DFT results

- ZrNbW4 [F-43m]: LDA density of states N(E) averaged over approximately E_F ± 0.2 eV 0.512 states/eV per atom